| Crystal | Case | Method | Remark | ΔE_FS vs. DB⁰ + H₂(g) [eV] |
|---|---|---|---|---|
| N dangling bond bonded to two Si, close to the interface of Si₂N₂O on (001) Si | 4.7 Å into the amorphous Si2N2O from interface 2, total charge 0, reaction: N• + H2 → N-H + H | HSE06 | one path at one site in one model; the released atom ends up bonded, not free; not checked against measurements | -0.38 |
| Ga DB backed by three N atoms near the GaN(0001)/Al₂SiO₅ interface | 0.9 Å into the GaN from interface 1, the Ga face, (0001), of GaN against Al2SiO5, total charge 0, reaction: among the atoms of Ga• + H2, a step that breaks H-H and forms Ga-H | r2SCAN | one path at one site in one model; the end was held apart, and is no minimum; not checked against measurements | 1.46 |